B20 NiSi, substitutional Ti impurity at the Ni site (Ti(Ni)), 1 out of 16 / PET-OMat-S (machine-learned potential) / substitutional energy -0.43 eV
orthorhombic HfBiCuS₄ (Imma), substitutional Zr impurity at the Hf site (Zr(Hf)), 1 out of 4 / r²SCAN+D3(BJ)-ATM / substitutional energy -0.06 eV